Within transition-state theory on r2SCAN+rVV10, the reaction N-H* + SiH(NMe2)3 → N-SiH(NMe2)2* + HNMe2 (first ligand exchange) on AlN(10-10), with one NH2 on each top Al and one H on each top N (0.93 nm² cell) (remark: this method missed its lab check on barriers; other bonds change too) is found to have a log10(k/s⁻¹) from the adsorbed state at 100 °C of -4.2, a log10(k/s⁻¹) from the adsorbed state at 200 °C of -0.7, a log10(k/s⁻¹) from the adsorbed state at 300 °C of 1.5 and a log10(k/s⁻¹) from the adsorbed state at 400 °C of 3.1.
interstitial H in a non-crystalline In-Ga-Zn mixed oxide (In:Ga:Zn = 1:1:2 by moles of metal) (model 2 (162 atoms/cell), Fermi level at EC, reservoir ½H2) was studied in HISS (remark: a learned potential made the glass; the activation energy is too high, to judge by measurements), where its ΔEf(min) + ΔEm(long-range) for charge state +1 equals 0.81 eV.